Calculated properties

With transition-state theory on HSE06-D3(BJ)//r2SCAN+rVV10, we obtain for the ligand transfer F* + AlCl(CH3)2 → Cl* + AlF(CH3)2, which hands Cl to a top Al atom (originally bonded to 3 O and 3 F; already with 2 Cl in place of as many F) on F-terminated α-Al2O3(0001) (15.3 F/nm²) (in-plane supercell area: 1.37 nm2) (remark: r2SCAN+rVV10 missed its lab check on barriers; a lower path may exist; a surface atom is also pulled from its site; the products lie above the transition state) a log10 of the rate of crossing the barrier in s⁻¹ (from the gas at 1 Torr, per free site, 150 °C) of -14.2, a log10 of the rate of crossing the barrier in s⁻¹ (from the gas at 1 Torr, per free site, 250 °C) of -11.4, a log10 of the rate of crossing the barrier in s⁻¹ (from the gas at 1 Torr, per free site, 350 °C) of -9.6, a log10 of the rate constant of crossing the barrier in s⁻¹ (from the adsorbed state, 150 °C) of -7.3, a log10 of the rate constant of crossing the barrier in s⁻¹ (from the adsorbed state, 250 °C) of -3.6 and a log10 of the rate constant of crossing the barrier in s⁻¹ (from the adsorbed state, 350 °C) of -1.1.
Calculations on Ca-doped polar orthorhombic ZrO2 (Pca2₁) with Ca on 3.12% of cation sites and charge-compensating vacancies on 1.56% of O sites ((001) thin film under -2% epitaxial strain, equal biaxial, one Zr31CaO63 SQS supercell, single-domain, Cartesian 1 along the longest lattice vector of the polar cell, 3 along +P with fluorite as the zero of polarization) with r²SCAN (remark: not checked against measurements; functionals disagree widely) yield a piezoelectric constant d33,f of a clamped film (along its normal) of -1.54 pm/V.
With a collision-limit estimate on ωB97M-V//PBE0-D3(BJ), we obtain for the gas-phase reaction Ge(OEt)2 → Ge(OEt) + OEt (remark: not checked against measurements) a log10 of an upper bound on the high-pressure rate constant in s⁻¹ (200 °C) of -22.1, a log10 of an upper bound on the high-pressure rate constant in s⁻¹ (300 °C) of -14.7 and a log10 of an upper bound on the high-pressure rate constant in s⁻¹ (400 °C) of -9.5.
Calculations on a gallium-vacancy complex (GaSi–VSi) in Si (total magnetic moment 0 μB for q = +1 and 1 μB for q = 0) with DD-r2SCAN yield a transition level above valence band (+1/0) of 0.23 eV and a transition level below conduction band (+1/0) of 0.92 eV.
With HSE06-D3(BJ)//r2SCAN+rVV10, we obtain for the etch step (*C)3SiH + CF3(g) → (*C)3Si• + CHF3(g) (CF3• taking H) on 4H-SiC(0001) slab whose top-layer Si atoms are each capped with a single H (lateral cell size: 0.98 nm²) (remark: this method missed its lab check on barriers; on the hexagonally stacked one of this polytype's two terraces; semilocal DFT tends to lower or remove radicals' barriers) an activation barrier (from the adsorbed state) of 0.14 eV, a transition-state energy (relative to the separated reactants) of -0.02 eV, a reverse barrier (from the adsorbed products) of 0.86 eV and an overall barrier (largest rise from any state to a later one, desorption included) of 0.17 eV.
Calculations on the reaction Si-N + HF → Si-F + H-N of one molecule with one Si-N bond in Si44N62H26 supercell representing amorphous SiN:H with 20 at% H (attack on the Si of one SiN4 unit, at a 1.86 Å bond selected for a low-lying product, leaving N shared by 3 Si at 120° and 128° to that bond) with r2SCAN+rVV10 (remark: this method missed its lab check on reaction energies; the glass is a bond-switching model) yield a free energy of reaction (each gas at 1 bar, 25 °C) of -1.40 eV, a free energy of reaction (each gas at 1 bar, 400 °C) of -0.79 eV and a free energy of reaction (each gas at 1 bar, 900 °C) of 0.00 eV.
With transition-state theory on HSE06-D3(BJ)//r2SCAN+rVV10, we obtain for the reaction N-H* + Ru(dmpd)2 → N-Ru(dmpd)* + Hdmpd (Ru(dmpd)2 = bis(2,4-dimethylpentadienyl)ruthenium) at a full inhibitor layer of acetylacetone (enol) (bound by Hacac + NH2* → C5H7O2* + NH3; 3.4 per nm²), less one molecule per cell, on amorphous Si3N4 with 4.3×10¹⁴ cm⁻² NH2 and 4.3×10¹⁴ cm⁻² NH (1.16 nm² slab cell, gas phase at 10 Pa) (remark: not checked against measurements; a higher saddle may lie on the way; its edge-sharing tetrahedra may be unusually reactive; one patch of a glass that a learned potential made; the slab has a lower form; with estimated vibrations) a Arrhenius activation energy of the reaction from the adsorbed state (250 °C) of 2.81 eV, a log10 of the rate constant of the reaction from the adsorbed state in s⁻¹ (250 °C) of -14.2 and a log10 of the reaction probability per collision (250 °C) of -27.9.
With B3LYP-D4/C-PCM, we obtain for the second transition state in the aqueous oxidation of the Si-Si bond of Si(OH)3-SiH3 (a cluster model of silicon) by H2O2 (1 further explicit water, etchant at 1 mol/L, multistep oxidation; at this point: Si-O forms, Si-Si breaks, O-O breaks and H transfer) a Si-Si distance (bond to the leaving group) of 2.457 Å and a magnitude of the imaginary frequency of 449 cm-1.